amorphous SiO2/largely crystalline HfO2 with a mixed oxide layer of 75% Ge and 25% Ca
functional: r²SCAN
remark: a learned potential made the glass
threshold shift: -0.260 V
added thickness: 2.516 Å
energy per cation from its crystalline oxide: -0.003 eV

GaAs0.125P0.5625Sb0.3125/aluminum phosphide heterojunction, pseudomorphic on GaAs(001)
functional: HSE06 + spin-orbit coupling
electron barrier from the first layer into the second: -0.686 eV
hole barrier from the first layer into the second: 1.114 eV
calculated first layer's gap: 1.458 eV
calculated second layer's gap: 1.886 eV

film of vanadium aluminum carbide (0001) on TiGa3 (101)
functional: r2SCAN+rVV10
work of separation: 4.21 J/m²
shortest distance across: 2.42 Å
contact potential: 0.42 eV

scandium dihydride in contact with gallium nitride (0001)
functional: r2SCAN with HSE06 band edges
remark: this method failed its lab check
electron barrier: 0.50 eV
hole barrier: 2.65 eV

P63/mmc InSe(0001) on Immm CsO(011)
functional: r2SCAN+rVV10
work of separation: 0.27 J/m²
shortest distance across: 3.61 Å
interface dipole: 2.45 eV

gold in contact with aluminum arsenide (001)
functional: r²SCAN
interface energy: 0.39 J/m²

palladium ditelluride in contact with 6H-SiC (0001)
functional: r2SCAN with HSE06 band edges
remark: this method failed its lab check
electron barrier: 0.90 eV
hole barrier: 2.00 eV

largely disordered Ru3Lu deposited on a-ZrO2, with 4.5 O/nm² at the interface
functional: r²SCAN
remark: a learned potential made the glass
work function of the parted electrode: 3.983 eV

gallium arsenide (110) grown on AlInAs2 (112) [zincblende (110)], fit 2
functional: r2SCAN+rVV10 with dielectric-dependent hybrid r2SCAN band edges
remark: not checked against measurements
valence offset (film less substrate): 0.20 eV
conduction offset (film less substrate): -0.04 eV

film of LaCu2 (0001) on rhombohedral alumina (0001)
functional: r2SCAN+rVV10
shortest distance across: 2.76 Å
interface dipole: 1.01 eV

Zn0.25Mg0.75Se0.875Te0.125/InP on InP(110)
functional: HSE06 + spin-orbit coupling
hole barrier from the first layer into the second: -0.759 eV
calculated first layer's gap: 2.762 eV
calculated second layer's gap: 1.384 eV

C49-TiSi2 in contact with silicon (111), with interfacial As
functional: r2SCAN with HSE06 band edges
remark: this method failed its lab check
electron barrier: 0.46 eV
hole barrier: 0.66 eV

I-4 Ti3Ge(101) on P-6m2 TaN(11-20)
functional: r2SCAN+rVV10
work of separation: 4.60 J/m²
shortest distance across: 1.93 Å
contact potential: -0.66 eV

gallium antimonide/In0.4375Ga0.5625As0.375Sb0.625 heterojunction, pseudomorphic on GaSb(001)
functional: HSE06 + spin-orbit coupling
electron barrier from the first layer into the second: -0.453 eV
hole barrier from the first layer into the second: 0.144 eV
calculated first layer's gap: 0.589 eV
calculated second layer's gap: 0.280 eV

β-Al0.5In0.25Ga1.25O3/β-Al1.25Ga0.75O3 on β-Al0.25Ga1.75O3(001)
functional: a dielectric-dependent hybrid + spin-orbit coupling
remark: this method failed a lab check: barrier for holes
hole barrier from the first layer into the second: 0.288 eV

R-3m Al4C3(0001) on Pna21 MgGeN2(010)
functional: r2SCAN+rVV10
work of separation: 1.36 J/m²
shortest distance across: 1.93 Å
interface dipole: -0.41 eV

P-4m2 InGaSb2(100) [zincblende (110)] on P213 ZrOS(110)
functional: r2SCAN+rVV10
work of separation: 0.48 J/m²
shortest distance across: 2.48 Å
interface dipole: -0.03 eV

lead (001) on top of lithium tantalate (10−10) (lithium niobate structure)
functional: r2SCAN+rVV10 with HSE06 band edges
electron barrier: 0.75 eV

osmium diphosphide (010) grown on tungsten diselenide (0001)
functional: r2SCAN+rVV10 with HSE06 band edges
valence offset (film less substrate): -0.85 eV
conduction offset (film less substrate): -0.88 eV

copper (111) on top of platinum silicide (111) (MnP structure)
functional: r2SCAN+rVV10
work of separation: 2.79 J/m²
work of adhesion (at most twice the metal's surface energy): 2.79 J/m²
contact angle: 60 degrees
spacing: 1.84 Å

Hg0.5625Cd0.4375S0.375Te0.625/Hg0.5Cd0.5Se0.625Te0.375 heterojunction, pseudomorphic on GaSb(110)
functional: HSE06 + spin-orbit coupling
electron barrier from the first layer into the second: -0.023 eV
calculated first layer's gap: 0.353 eV

P63/mcm Hf5Al3N(10-10) on P-4m2 CdZnTe2(100) [zincblende (110)]
functional: r2SCAN+rVV10
remark: this method failed a lab check: work of separation
work of separation: 1.39 J/m²

I4/mmm Ba2ZrO4(001) on F-43m InAs(110)
functional: r2SCAN+rVV10 with HSE06 band edges
valence offset (film less substrate): -2.14 eV
conduction offset (film less substrate): 2.18 eV

Al0.375Ga0.625N/Al0.6875Ga0.3125N on AlN(0001)
functional: HSE06 + spin-orbit coupling
electron barrier from the first layer into the second: 0.419 eV
calculated first layer's gap: 4.133 eV
calculated second layer's gap: 4.797 eV

film of InGaAs2 (100) [zincblende (110)] on Y3TaO7 (100)
functional: r2SCAN+rVV10
work of separation: 0.90 J/m²
shortest distance across: 2.19 Å
interface dipole: 1.94 eV

film of ScPt3 (100) on germanium monosulfide (100)
functional: r2SCAN+rVV10
shortest distance across: 2.37 Å
interface dipole: 0.90 eV

chromium nitride (100) grown on potassium magnesium hydride (110)
functional: r2SCAN+rVV10 with HSE06 band edges
valence offset (film less substrate): 1.68 eV
conduction offset (film less substrate): -0.31 eV

ruthenium (0001) on top of tungsten monoboride (110) (α-MoB structure)
functional: r2SCAN+rVV10
remark: this method failed its lab check
work of separation: 4.53 J/m²
work of adhesion (at most twice the metal's surface energy): 4.53 J/m²
contact angle: 67 degrees

molybdenum (110) on top of Si-terminated lanthanum oxyorthosilicate (010) (X1 oxyorthosilicate structure)
functional: r2SCAN+rVV10 with HSE06 band edges
electron barrier: 1.87 eV

R-3m Al4C3(0001) on I4/mmm RbAgO(100)
functional: r2SCAN+rVV10 with HSE06 band edges
valence offset (film less substrate): 1.60 eV
conduction offset (film less substrate): 0.86 eV

Y2In in contact with zinc selenide (001)
functional: r2SCAN with HSE06 band edges
remark: this method failed its lab check
electron barrier: 0.42 eV
hole barrier: 1.87 eV

1L-platinum ditelluride/1L-WTeS
functional: r2SCAN+rVV10 with HSE06 band edges
electron barrier from the lower sheet into the upper: 0.352 eV